First-principles data

When an H atom (of a hydroxyl; nearest O at 0.963 and 2.53 Å; its O has In at 2.12 Å (which has 6 O), In at 2.12 Å (6 O)) at an O vacancy holding two H (charge +2; as one H on metal and a hydroxyl; the missing O was bonded to 2 Ga and 1 Zn; nearest metals Ga at 1.8 Å, Ga at 1.9 Å, Zn at 2.5 Å, Zn at 3.9 Å and Ga at 3.9 Å) in non-crystalline InGaZnO4 is calculated with r2SCAN (remark: such values missed their lab check, which had only other elements; a learned potential made the glass), the quadrupolar coupling C_Q(²H) is 0.311 MHz and the asymmetry parameter of the nuclear quadrupole interaction is 0.07.